{"compound": "Ge2SeTe", "system": "free-standing 2D crystal, ε_biax = +0.75% in plane", "method": "vdW-DF-cx", "E_strained − E_unstrained [meV/atom]": 0.725, "mean normal membrane stress (tension positive) [N/m]": 0.344}